{"formula": "monoclinic CaCo₅Zn₇", "sg": "No. 5", "case": "neutral V_Co center (next to 3 Co and 7 Zn), 26-atom supercell", "xc": "r2SCAN", "density of states within about 0.4 eV of the Fermi level [states/eV per atom]": 0.479, "spin polarisation near the Fermi level [%]": -25.10, "net spin moment of the cell [μB]": 13.05, "largest spin moment on one atom [μB]": 1.841}
{"formula": "Au4Cu", "sg": "I4/mmm", "case": "Pt substituting for Au (next to 8 Au and 4 Cu), 1 in 20", "xc": "LDA", "remark": "doubtful: the k-mesh, or the interpolation on it, may be too coarse", "density of states within about 0.4 eV of the Fermi level [states/eV per atom]": 0.260}
{"formula": "monoclinic Ga₂AlAs₃(010) surface", "sg": "No. 9", "case": "10.4 Å thick", "xc": "HLE16", "calculated band gap [eV]": 1.69}
{"formula": "triclinic Ga₂Al₂AsSb₃", "sg": "No. 1", "case": "neutral V_Al center (next to 2 As and 2 Sb), 32-atom cell, μi = μi(pure element)", "xc": "PET-OMat-S+D3(BJ) (machine-learned potential)", "formation energy [eV]": 2.36}
{"formula": "triclinic Mo₄SSe₅Te₂", "sg": "No. 1", "case": "neutral V_Se center (site 3 of 5), 24-atom cell, μi = μi(pure element)", "xc": "r²SCAN+rVV10", "formation energy [eV]": 3.40}
{"formula": "TeSe₂", "case": "Cl_Se center in a sheet, 1 of 24 replaced", "xc": "HSE06", "remark": "doubtful", "electron affinity [eV]": 4.72}
{"formula": "trigonal Ba₂Sr₇(10-11) surface", "sg": "No. 164", "case": "10.5 Å thick", "xc": "TASK", "density of states within about 0.2 eV of the Fermi level [states/eV per atom]": 1.451}
{"formula": "rhombohedral SrNbO₃", "sg": "No. 167", "xc": "HSE06", "calculated band gap [eV]": 0.00}